With HSE, we obtain for a Co substitutional on Ge in tetragonal germanium dioxide (charge -2, spin 3/2, about D2h symmetry, nucleus: Ge with 6 O at 1.81 to 1.93 Å, 3.43 Å from the atom with the most spin, mean of 4 alike) an e²qQ/h of ⁷³Ge of 34.1 MHz, an EFG asymmetry parameter η of 0.55, a local spin population from Voronoi analysis of 0.002 electrons, a N_s↑ − N_s↓ in the atom's PAW sphere of 0.001 electrons and a local p-channel spin population (PAW-sphere projection) of 0.001 electrons.